DFT results

* ZrPt2Se6 in P-31m: r2SCAN+D3(BJ) electron effective mass m* 0.79 m₀
* TaMoTiC3 in P3m1, #156, at 4 GPa: HSE average volume per atom 10.2 Å^3/atom
* Ba3Al2In4 in C2/m, at 6 GPa: r2SCAN+SOC N(E) within ~0.2 eV of EF 0.442 states/eV per atom
* Ir4Fe5 in I4/mmm, #139: HSE (remark: not the ground state) calculated electronic band gap 0.00 eV
* CoMnV6 in Cmmm, #65, -0.75% biaxial strain in the (010) plane: HSE calculated electronic band gap 0.00 eV
* In2Pb3S3Te3 in R3m: LDA N(E) within ~0.4 eV of EF 0.288 states/eV per atom
* ZnP2 in R3m, #160, +1% biaxial strain in the (11-20) plane, other dimensions held: LDA calculated electronic band gap 0.00 eV; vs experiment: unstrained ZnP2 (β, monoclinic): band gap = 1.6 eV (single crystal, exciton series limit, exciton absorption series)
* Zr7Hf in Immm, #71, -1.2% biaxial strain in the (100) plane: GGA-PBEsol N(E) within ~0.2 eV of EF 1.036 states/eV per atom, strain energy per atom 4.443 meV atom⁻¹, half-trace of the in-plane stress tensor (compression negative) -2.727 GPa
* CoPt7 in I4/mmm, #139: MACE-MPA-0 (machine-learned potential) (remark: not the ground state) Debye temperature ΘD from the average sound velocity 263.2 K
* CS14 in R-3m, +1.5% biaxial strain in the (0001) plane: M06-2X calculated electronic band gap 5.95 eV
* Te2O3F2 in P-1, +1.2% uniaxial strain along [100]: HSE06+D3(BJ) photon energy at which the absorption coefficient reaches 10 μm⁻¹ 4.968 eV, R(589 nm) 11.64 %, refractive index at 589 nm 2.036, Im(ñ) at 589 nm 0.000, refractive index at 193 nm 2.185, Im(ñ) at 193 nm 1.125
* In2CaSiO6 in Cc, #9, -2.4% biaxial strain in the (001) plane: PET-OMAD-S (machine-learned potential) strain energy per atom 8.023 meV atom⁻¹, half-trace of the in-plane stress tensor (compression negative) -3.952 GPa
* Ta5ZrC3Ge3 in P3m1, #156: r²SCAN average volume per atom 17.3 Å^3/atom
* Pt4Rh3 in Immm, #71, at 4 GPa: r²SCAN average volume per atom 14.5 Å^3/atom
* Cd4SSe2Te in P4/mmm, #123: MACE-MPA-0 (machine-learned potential) average volume per atom 24.5 Å^3/atom
* Sc2Pb3O6 in I4/mmm, #139: HSE calculated lowest direct band-gap energy E_dir 2.209 eV